Computed values

With r²SCAN, we obtain for Fe$_2$Pd$_5$V (space group No. 55) a magnetic moment on the vanadium atom of -2.07 μB and a magnetic moment on the iron atom of 3.37 μB.
Calculations on YCmO$_4$ (space group No. 166) with r²SCAN yield a magnetic moment per Cm site of 5.43 μB.
Calculations on Ca$_2$Cu$_2$Ni$_{15}$ (space group No. 166) with r²SCAN yield a magnetic moment on the calcium atom of -0.05 μB.
With r²SCAN, we obtain for Al$_8$Ir$_2$Mo (space group No. 71) a magnetic moment on the molybdenum atom of 0.40 μB.
With r²SCAN, we obtain for Fe$_{15}$Ir (space group No. 221) a magnetic moment on the iridium atom of 0.67 μB.
With r²SCAN, we obtain for In$_2$La$_2$Ni$_{15}$ (space group No. 166) a magnetic moment on the lanthanum atom of -0.07 μB.
With r²SCAN, we obtain for CaF$_8$Na$_2$Np (space group No. 119) a magnetic moment on the neptunium atom of 2.64 μB.
Calculations on Ca$_6$O$_8$Pu (space group No. 225) with r2SCAN+U yield a magnetic moment on the plutonium atom of 3.59 μB.
Calculations on MgMoO$_6$Ta (space group No. 102) with r2SCAN+U yield a magnetic moment on the molybdenum atom of 0.56 μB.
With r2SCAN+U, we obtain for Cr$_2$HfO$_8$Tl (space group No. 13) a magnetic moment on the chromium atom of 0.44 μB.
Calculations on CaCrNpO$_6$ (space group No. 15) with r²SCAN yield a magnetic moment on the chromium atom of 1.56 μB and a magnetic moment on the neptunium atom of 1.09 μB.
Calculations on SrPuO5 (space group C2/c) with r²SCAN yield a magnetic moment on the plutonium atom of 0.10 μB.
With r2SCAN+rVV10, we obtain for ordered MnSe$_{1.5}$S$_{0.5}$ (space group No. 164) a magnetic moment on the selenium atom of -0.16 μB and a magnetic moment on the sulfur atom of -0.14 μB.
With r2SCAN+rVV10, we obtain for Rb2PbU3S8 (space group R3m) a magnetic moment on the uranium atom of 1.90 μB.
Calculations on Ag$_4$F$_{10}$Zr (space group No. 87) with r²SCAN yield a magnetic moment on the silver atom of 0.34 μB.
With r2SCAN+U, we obtain for ZnNiMoO(PO4)2 (space group Pnma) a magnetic moment on the nickel atom of 1.70 μB and a magnetic moment on the molybdenum atom of -1.03 μB.
Calculations on CuAl(SO$_4$)$_2$Cl·14H$_2$O (space group No. 2) with r2SCAN+U+rVV10 yield a magnetic moment on the copper atom of 0.80 μB.
With r²SCAN, we obtain for PuCoBC (space group P4/nmm) a magnetic moment on the plutonium atom of 3.85 μB and a magnetic moment on the carbon atom of -0.13 μB.
Calculations on Li2UPuF8 (space group I-4) with r2SCAN+U yield a magnetic moment on the uranium atom of -2.52 μB and a magnetic moment on the plutonium atom of 4.46 μB.
With r2SCAN+rVV10, we obtain for Rb2Np2PuTe6 (space group C2/m) a magnetic moment on the neptunium atom of 3.63 μB and a magnetic moment on the plutonium atom of 4.90 μB.
Calculations on Al$_{16}$Ir$_7$Sc$_6$ (space group No. 225) with r²SCAN yield a magnetic moment on the scandium atom of 0.07 μB.
With r²SCAN, we obtain for CaCu3Ga2Ru2O12 (space group Pn-3) a magnetic moment on the copper atom of -0.51 μB, a magnetic moment on the ruthenium atom of 1.40 μB and a magnetic moment on the oxygen atom of 0.06 μB.
With r2SCAN+U, we obtain for MgMn3CrO8 (space group C2/m) a magnetic moment on the chromium atom of -2.42 μB.
Calculations on NaPuO(PO4) (space group C2/c) with r²SCAN yield a magnetic moment on the plutonium atom of 3.47 μB.